First-principles data

alpha-NiMoO4 [C2/m]
functional: r2SCAN+U
formation energy: -1.74 eV/atom
measured: formation enthalpy = -251.3 kcal/mol (298 K)

As$_{2}$Ga$_{2}$Te$_{5}$ [P-3m1, No. 164]
functional: r2SCAN+rVV10
formation energy: -0.09 eV/atom

Ba$_{3}$C$_{3}$N$_{3}$Rh [P6$_{3}$/m, No. 176]
functional: r2SCAN
formation energy: -0.74 eV/atom

Ag$_{2}$GeSeTe$_{2}$ [Cmc2$_{1}$, No. 36]
functional: HSE06+D3
formation energy: -0.09 eV/atom

BaGa12O19 [P63mc]
functional: r2SCAN
formation energy: -2.17 eV/atom

LaPd$_{5}$ [P6/mmm, No. 191]
functional: PBEsol
formation energy: -0.55 eV/atom

In$_{2}$O$_{9}$Sc$_{4}$ [P-3c1, No. 165]
functional: r2SCANh
formation energy: -3.17 eV/atom

BeCdSe$_{2}$ [Pna2$_{1}$, No. 33]
functional: r2SCAN
formation energy: -0.83 eV/atom

IrMnO$_{4}$ [Cmmm, No. 65]
functional: r2SCAN
formation energy: -1.44 eV/atom

AsHf$_{2}$Ni [P2$_{1}$/m, No. 11]
functional: r2SCAN+rVV10
formation energy: -0.88 eV/atom

BrI$_{2}$Mg$_{6}$N$_{3}$ [P-3m1, No. 164]
functional: r2SCAN
formation energy: -0.89 eV/atom

Zn4SeS3 [R3m]
functional: r2SCAN+rVV10
formation energy: -0.93 eV/atom

Ti3GeO8 [I-42m]
functional: r2SCAN
formation energy: -2.84 eV/atom

D024 Ni$_{3}$Ti
functional: r2SCAN
formation energy: -0.47 eV/atom
measured: formation enthalpy = -140.3 kJ/mol

Hg4Se3S [Pmn21]
functional: r2SCAN+rVV10
formation energy: -0.22 eV/atom

Se$_{3}$TeZn$_{4}$ [P-43m, No. 215]
functional: r2SCAN+rVV10
formation energy: -0.73 eV/atom

AuCuSe$_{3}$Te [P2$_{1}$/m, No. 11]
functional: HSE06
formation energy: -0.10 eV/atom

L12 Pt$_{3}$Pu
functional: r2SCAN
formation energy: -0.87 eV/atom
measured: formation enthalpy = -219 kJ/mol (298 K, Knudsen effusion mass spectrometry)

Bi4Se3S3 [R3m]
functional: r2SCAN+rVV10
formation energy: -0.44 eV/atom

CsTe$_{4}$ [P2$_{1}$/c, No. 14]
functional: r2SCAN
formation energy: -0.48 eV/atom

Ac$_{6}$P$_{5}$ [C2/m, No. 12]
functional: r2SCAN
formation energy: -1.58 eV/atom

BaCr$_{2}$O$_{4}$ [Pmmn, No. 59]
functional: r2SCAN+U
formation energy: -2.61 eV/atom

Ga$_{2}$SSi [I-42d, No. 122]
functional: r2SCANh
formation energy: -0.35 eV/atom

HfPd$_{2}$ [I4/mmm, No. 139]
functional: r2SCAN
formation energy: -0.83 eV/atom

CuZn3InS5 [P1]
functional: r2SCAN
formation energy: -0.84 eV/atom

hexagonal yttrium oxysulphide
functional: r2SCAN
formation energy: -3.52 eV/atom

Cu2CdSnTe2Se2 [C2]
functional: r2SCAN+rVV10
formation energy: -0.33 eV/atom

perovskite CrO$_{3}$Tl
functional: r2SCAN+U+rVV10
formation energy: -1.63 eV/atom

ZrGa2 [Cmmm]
functional: r2SCAN
formation energy: -0.62 eV/atom

Ge$_{5}$Te$_{6}$ [C2/c, No. 15]
functional: r2SCAN
formation energy: -0.01 eV/atom

Ca$_{5}$O$_{6}$V [C2/m, No. 12]
functional: r2SCAN+U
formation energy: -3.08 eV/atom

phosphorus [P6$_{3}$/mmc, No. 194]
functional: r2SCAN+D4
formation energy: 0.08 eV/atom
measured: P (red): formation enthalpy = -17.6 kJ/mol, or -0.182 eV/atom (298.15 K)